Computed values

crystal	space group	system	theory	r_min(Ge–Se), charge state q = +2 [Å]	off-center displacement of Ge (charge state +2) [Å]
ordered Mg₀.₁₂₅Zn₀.₈₇₅Se	F4̄3m	Ge_Zn, ordered compound, not a random alloy, Wyckoff site 4b, 4 × Se at d_avg = 2.47 Å	DFT-r2SCAN	2.40	0.01